Calculated properties

Q: What does HSE06 hybrid DFT give for NaAlPH [P63mc]?
A: The theoretical energy band gap is 3.16 eV.

Task: estimate the HSE06 hybrid DFT result for Sr$_{3}$SSe$_{2}$ [Immm].
Answer: theoretical energy band gap 3.16 eV